First-principles data

At the r2SCAN level, D019 MoRh3 [P63/mmc] shows a density of 12.00 g/cm³, a cohesive energy of 5.75 eV/atom and a states at Fermi level of 0.836 per eV per atom. At the r²SCAN+rVV10 level, Zr4CN3 [No. 166] shows a density of 7.09 g/cm³, an energy above competing phases of 14 meV/atom, a cohesive energy of 7.55 eV/atom and a states at Fermi level of 0.29 per eV per atom. According to r2SCAN, KC3O4N3 [No. 11] has a density of 1.92 g/cm³, an energy above competing phases of 505 meV/atom and a cohesive energy of 4.98 eV/atom. According to r²SCAN+U, Li12ZnFe3(HPO4)4(PO4)4 [No. 2] has a density of 3.16 g/cm³ and an energy above competing phases of 33 meV/atom. According to r2SCAN, ScAg3Zn8 [No. 221] has a density of 7.67 g/cm³, an energy above competing phases of 74 meV/atom, a cohesive energy of 2.13 eV/atom and a states at Fermi level of 0.47 per eV per atom. According to vdW-DF-cx, ordered Bi2Te1.5Se1.5 [No. 160] has a density of 7.78 g/cm³ and an energy above competing phases of 1 meV/atom. At the r2SCAN level, CaRh2O4 [No. 62] shows a density of 6.79 g/cm³, an energy above competing phases of -45 meV/atom and a cohesive energy of 5.14 eV/atom. According to r²SCAN+rVV10, Pd4Te3Br4 [P-1] has a density of 6.33 g/cm³, an energy above competing phases of 0 meV/atom and a cohesive energy of 3.26 eV/atom.